DFT results

vdW-DF-cx predicts that the (001) surface of rock-salt InSe (space group Fm-3m) (8.7 Å film) (remark: doubtful: it includes the strain energy of another functional's geometry) has a surface energy of 0.42 J/m2.